crystal	symmetry	system	theory	volume per atom [Å3/atom]
Nb2AlC	R-3m, rhombohedral	+1.5% (0001) biaxial strain	DFT-HSE06	14.9
Pd3AlGa2O6	C2/m, monoclinic	-	MS-B86bl	11.2